First-principles data

When layered hexagonal (held flat) GaN with Zn on 8.33% of the cation sites and Si on 8.33% of the cation sites (stress-free, one quasi-random Ga40Zn4Si4N48 cell) is calculated with r²SCAN+rVV10 (remark: not checked against measurements), the a-axis length is 3.291 Å and the cell parameter c is 4.651 Å.

When randomly placed interstitial H atoms in AlIr in Pm-3m, no. 221 (6.1 per 100 lattice sites) is calculated with DFT (PBEsol) (remark: a cell changed shape, which a film might not allow; not fully relaxed), the r.m.s. atomic displacement √⟨u²⟩ relative to the lattice sites is 0.09 Å, the largest principal strain against the perfect crystal at equal volume (in any cell, uncertain by up to 2 points) is 4.4 %, the average CN (interstitial–Al) is 2.9 and the average CN (interstitial–Ir) is 2.

We ran r²SCAN+rVV10 on HI on O-precovered Ir(111) (quarter monolayer, fcc hollows, 2×2 periodicity) (coverage 0.98 per nm², intact) (remark: at best metastable, as a reacted form is lower in r2SCAN+rVV10) and found that its sum of the net atomic Bader charges over the adsorbate is 0.30 e and its ΔΦ is -0.76 eV.

We ran DFT (LDA) on rutile TiO2 with 2 Al_Ti and 1 V_O per 16-f.u. cell (lowest arrangement found, (001) film clamped to the lattice of RuO2, space group Fmm2) (remark: not checked against measurements; the rutile cell can't hold a distortion that may lower it) and found that its E(strained) − E(stress-free) is 35.7 meV per formula unit, its ⟨σ_∥⟩ (tension positive) is -8.4 GPa and its biaxial misfit strain (+ tensile, − compressive) is -2.33 %.

When a surface Zr atom (bonded to 6 O, and to N of the adsorbate; 0.8 Å below the adsorbate-free surface's top heavy atom) beside intact adsorbed SiMe3(NMe2) on bare m-ZrO2(-111) surface (coverage 0.75 per nm²) is calculated with HSE06 ΔSCF on r²SCAN+rVV10 geometries (remark: its lab check passed, but had no case like this; its calibration, in a metal, may not carry over; less sure for a transition metal in a compound), the Zr 3d5/2 XPS peak position on a binding-energy scale zeroed at the adsorbate-free surface's vacuum level and calibrated with one measured line is 186.65 eV.

We ran DFT (r2SCAN) on F_{i} migration in zinc-blende Si0.5Ge0.5 (an ordered alloy, path: the lowest for long-range travel, charge -1) (remark: not checked against measurements) and found that its activation energy for migration under hydrostatic strain, volume change -1.5% is 0.918 eV, its activation energy for migration under hydrostatic strain, volume change +1.5% is 0.901 eV, its lowest migration barrier over all orientations under -2% biaxial strain in the (001) plane is 0.851 eV, its lowest migration barrier over all orientations under +2% biaxial strain in the (001) plane is 0.751 eV, its lowest migration barrier over all orientations with uniaxial stress along [110] giving -1% strain is 0.885 eV and its lowest migration barrier over all orientations with uniaxial stress along [110] giving +1% strain is 0.814 eV.

When gaseous CH3Br (name: bromomethane) is calculated with ωB97M-V//ωB97X-D3(BJ), the change in cation energy upon geometry optimization from the neutral structure is -0.03 eV.

When the reaction [C4H9S]* + Hf(NO3)4 → NO3* + [C4H9S]Hf(NO3)3 at a full inhibitor layer of butanethiol (bound by BuSH → C4H9S* + ½ H2; 5.7 per nm²), less one molecule per cell, on Ru(0001) (clean surface) (1.57 nm² cell) is calculated with rev-vdW-DF2//r²SCAN+rVV10 (remark: not checked against measurements), the reaction energy including product desorption, relative to the separated reactants is 1.83 eV.

We ran DFT (PBEsol) on the Σ3 (110)/(114)[1-10] asymmetric tilt boundary in a diamond-cubic Si bicrystal (remark: not checked against measurements; may depend on the cell's size) and found that its work of separation per unit area is 2.52 J m-2.

When I41/amd TiO2 (anatase) as a freestanding (112) slab 6 cation layers thick (with 1 × (O replaced by NH) on each face per 29 Å² cell) is calculated with r²SCAN+rVV10 (remark: not checked against measurements; these methods wrongly put other TiO2 phases below rutile), the energy relative to the bulk rutile (P42/mnm) phase and free NH3 and H2O at 0 K is 536.6 meV per cation and the E_bulk(parent crystal) − E_bulk(rutile, P42/mnm) is -4.3 meV per cation.

When one H2O molecule in densified glassy SiO2 (at one cell's bottleneck, in a ring of 6 Si and 6 O atoms, centred 2.13 Å from the nearest atom of the undisturbed glass, closest contact H to O 1.92 Å) is calculated with r²SCAN+rVV10 (remark: the glass is a bond-switching model), the hop length d over the migration barrier is 3.1 Å, the largest net host-atom displacement for the hop across the barrier is 0.4 Å, the activation energy for that single hop out of the shallower well (coarser computational settings) is 0.98 eV and the diffusion barrier of that individual hop from its more stable site, with coarser settings is 1.10 eV.

We ran LAK on r²SCAN geometries on an O atom (bonded to 1 In and 2 Ga at 1.84 to 2.17 Å) in amorphous mixed oxide of indium, gallium and zinc in the atomic proportions 2:2:1 (defect-free, quenched sample 7) (remark: such values missed their lab check; a learned potential made the glass) and found that its nuclear quadrupole coupling constant C_Q of ¹⁷O is 4.95 MHz.